Simulation summary

## MgZn<sub>2</sub>SSe<sub>2</sub> in Immm, no. 71
optB88-vdW results
remark: doubtful: it includes the strain energy of another functional's geometry
energy of formation: -0.81 eV/atom

## Heusler TiPd<sub>2</sub>Sn in Fm-3m, no. 225
MACE-MPA-0 (machine-learned potential) results
volume: 16.9 Å³/atom

## Sr<sub>5</sub>Se<sub>4</sub>Te in Immm, no. 71, under uniaxial strain of +3.6% in the [001] direction, other dimensions fixed
DFT (PBEsol) results
energy relative to the unstrained cell: 9.131 meV/atom
uniaxial stress, positive in tension: 2.533 GPa

## HfTiO<sub>4</sub> in I4<sub>1</sub>md, no. 109, +1.2% [001] uniaxial strain
DFT (r2SCAN) results
volume: 11.5 Å³/atom

## Nb<sub>2</sub>Se<sub>5</sub> in C2/c, no. 15
DFT (r2SCAN) results
volume: 25.1 Å³/atom

## Mg2AlBiO6 in R3
DFT (PBEsol) results
remark: without LO-TO splitting
top optical phonon: 616 cm-1

## Ta<sub>3</sub>Nb<sub>2</sub>Rh in P4/mmm, no. 123
DFT (r2SCAN) results
density of states within about 0.2 eV of the Fermi level: 0.781 states/eV per atom
Drude plasma energy (mean over directions): 5.733 eV
Drude plasma energy (in the basal plane): 6.299 eV
Drude plasma energy (along c): 4.387 eV
resistivity times mean free path, ρλ (mean over directions): 8.896 10⁻¹⁶ Ω m²
resistivity times mean free path, ρλ (in the basal plane): 7.254 10⁻¹⁶ Ω m²

## BaLaN in P4/nmm, no. 129
SevenNet-l3i5 (machine-learned potential) results
remark: doubtful: it relaxed to a cell whose proportions differ from the given one's by over 8%; without LO-TO splitting
top optical phonon: 411 cm-1

## RhPS in P213
DFT (r2SCAN) results
remark: without LO-TO splitting
top optical phonon: 467 cm-1

## Y<sub>2</sub>CBr<sub>2</sub> in R-3m, no. 166, shear strain of +1.2% between the [11-20] and [0001] directions
HSE06+D3 results
calculated band gap: 1.63 eV

## In<sub>2</sub>Al<sub>2</sub>P<sub>3</sub>As in Pmm2, no. 25
vdW-DF-C09 results
calculated smallest direct gap: 1.176 eV

## HfGe<sub>2</sub>SiO<sub>8</sub> in I-4m2, no. 119
DFT (PBEsol) results
elastic Debye temperature: 521.1 K

## ZnCd<sub>2</sub>Al<sub>2</sub>Te<sub>6</sub> in P1, no. 1
PET-MAD-S 1.6 (machine-learned potential) results
remark: without LO-TO splitting
top optical phonon: 307 cm-1

## V<sub>3</sub>Mo<sub>3</sub>Al<sub>2</sub>C<sub>4</sub> in P-3m1, no. 164
DFT (r2SCAN) results
density: 6.437 g/cm³
mean distance to the nearest neighbour: 2.177 Å
lattice constant a: 2.975 Å
lattice constant c: 18.27 Å
mean distance from the V site to its first shell of neighbours: 2.057 Å

## Sr3CaAu4Sb4 in Fmm2
DFT (r2SCAN) results
density: 7.768 g/cm³
mean distance to the nearest neighbour: 2.949 Å
lattice constant a: 8.991 Å
lattice constant b: 9.308 Å
lattice constant c: 16.12 Å
mean distance from Sr to its 12 nearest neighbours: 3.506 Å

## Rb<sub>2</sub>TlKH<sub>4</sub> in Cmmm, no. 65
DFT (LDA) results
remark: without LO-TO splitting
top optical phonon: 849 cm-1

## InGa<sub>3</sub>AsBi<sub>3</sub> in R3m, no. 160
OFR2 results
density of states within about 0.2 eV of the Fermi level: 0.124 states/eV per atom

## PdNiGe in P4/nmm, no. 129, -1% [001] uniaxial strain
DFT (r2SCAN) results
calculated band gap: 0.00 eV

## GeS in P3m1, +1% biaxial strain in the (0001) plane
rev-vdW-DF2 results
lowest optical phonon at the zone centre (negative if imaginary): 223.1 cm⁻¹

## MoRuNiAl in F-43m, no. 216
DFT (PBEsol) results
lowest optical phonon at the zone centre (negative if imaginary): 121.0 cm⁻¹

## PtPb<sub>2</sub> in Fm-3m, no. 225, in the unit cell of PtIn<sub>2</sub>
DFT (PBEsol) results
remark: without LO-TO splitting
top optical phonon: 148 cm-1

## Al<sub>2</sub>PtPd in P4/mmm, no. 123, in the unit cell of Mg<sub>2</sub>PtPd
HSEsol results
calculated band gap: 0.00 eV

## FeIr<sub>2</sub>Cd<sub>3</sub> in P4/mmm, no. 123
BEEF-vdW results
remark: not the ground state
density of states within about 0.2 eV of the Fermi level: 0.716 states/eV per atom
spin polarisation near the Fermi level: -54.62 %
largest spin moment on one atom: 2.869 μB

## CsBaBr<sub>3</sub> in R-3c, no. 167
B3LYP results
highest zone-centre vibration of the computed cell: 133.8 cm⁻¹